DFT results

Pt<sub>2</sub>NiCuAl<sub>6</sub> (P3m1), on the lattice of Pt2NiAgAl6; optPBE-vdW; density of states within about 0.2 eV of the Fermi level 0.208 states/eV per atom